First-principles data

crystal, space group, theory, remark, ΔH_mix relative to Ni₂AuZn (P4/mmm) and Pd₂AuZn (P4/mmm) [meV atom⁻¹]
orthorhombic ZnAuPdNi, Pmmm, WC, doubtful: it includes the strain energy of another functional's geometry, 8.321